Calculated properties

Q: What does DFT (PBEsol) give for La-doped Σ9 (221)[1-10] symmetric tilt grain boundary in bcc Mo (one solute atom per 0.89 nm²) (remark: the same calculation in r2SCAN missed its lab check)?
A: The segregation energy from a substitutional site in bulk Mo (negative if bound) (most stable site) is -3.03 eV.

Q: What does RPBE//rev-vdW-DF2 give for I transfer from adsorbed CH<sub>3</sub>I to the Ni/Si-terminated NiSi(010) surface (unit cell with b < a < c) to give CH<sub>3</sub>* and I*?
A: The activation barrier from the adsorbed reactant is 0.88 eV and the energy of the transition state relative to the gas-phase reactant is 0.86 eV.

Q: What does ωB97M-V/SMD//B3LYP-D4 give for low-k OSG Si-O scission by HF with HCl (aqueous, cluster model Si(CH<sub>3</sub>)(OH)<sub>2</sub>-OSi(OH)<sub>3</sub>) (3 further explicit waters, etchant at 1 mol/L, its parts already together, associative path) (remark: this method missed its lab check; in ωB97M-V/SMD it lies below a neighboring minimum, so is no barrier from that side)?
A: The Gibbs energy of the third transition state relative to the separated reactants (Si-O breaks and H transfer, 25 °C) is 34.0 kJ/mol.

Q: What does r²SCAN on HSE06 geometries give for a complex of B incorporated on the Si sublattice and P incorporated on the Si sublattice (B<sub>Si</sub>–P<sub>Si</sub>) in tetragonal HfO<sub>4</sub>Si (I4<sub>1</sub>/amd) (charge -1, spin 1/2, about C1 symmetry, nucleus: O with 1 P at 1.68 Å and 2 Hf at 2.11 to 2.18 Å, 1.68 Å from the atom with the most spin) (remark: this charge is never the stable one)?
A: The quadrupole coupling eQVzz/h of ¹⁷O is -3.99 MHz and the net spin on the atom (in its Voronoi cell) is 0.167 electrons.

Q: What does r2SCAN meta-GGA give for a Si dangling bond (backed by two N and one O) with As in place of the Si near the interface of Si2N2O on Si(001) (3.4 Å into the amorphous Si2N2O from interface 2) (remark: one site in one model; shallow levels aren't counted)?
A: The stable charge across the gap of Si is 0.00 e.

Q: What does DD-PBE0 on HSE06 geometries give for a complex of Nb incorporated on the Zr sublattice and interstitial F (Nb<sub>Zr</sub>–F<sub>i</sub>) in baddeleyite (O<sub>2</sub>Zr) (charge -2, spin 1, about C1 symmetry, nucleus: F with 3 Zr at 2.20 to 2.40 Å and 5 O at 2.30 to 2.53 Å, part of the defect, 3.28 Å from the atom with the most spin)?
A: The isotropic ¹⁹F hyperfine coupling a is 1.86 MHz, the axial ¹⁹F hyperfine coupling b (A∥ = a + 2b) is 2.73 MHz and the net spin on the atom (in its Voronoi cell) is 0.007 electrons.

Task: estimate the r²SCAN+rVV10 result for the etch step *HfF4 + HF(g) → *HfF4-F + H (on 1 O), where F is shared with Hf (HF splitting its H-F bond) on am-HfO<sub>2</sub> with 6.7 F per nm² of surface (at a site where one Hf atom starts bonded to O at 1.96, O at 2.03, O at 2.03, F at 2.16, F at 2.18, F at 2.25, F at 2.43 Å, 1.19 nm² cell) (remark: not checked against measurements; one patch of a glass that a learned potential made; one site of one small amorphous model; other bonds change too; the product isn't quite the equation's; the surface is metastable, as it has a lower form).
Answer: reaction energy (from the separated reactants to the product) -1.00 eV

Q: What does HSE06 ΔSCF on r²SCAN geometries give for a complex of C incorporated on the O sublattice and W incorporated on the Hf sublattice (C<sub>O</sub>–W<sub>Hf</sub>) in HfO<sub>4</sub>Zr (Pc) (polar orthorhombic phase, Hf and Zr in alternate (001) planes, charge -2, on the O site with 2 Hf at 2.13 to 2.25 Å and 2 Zr at 2.13 to 2.26 Å, atom: Hf with 6 O at 2.08 to 2.21 Å and 1 C at 2.25 Å, 2.2 Å from the defect) (remark: such values missed their lab check, which had only other elements; the frozen core may make Hf's shifts 10 to 20% too large)?
A: The core-level Hf 4f binding-energy shift (relative to the perfect crystal) is -0.96 eV.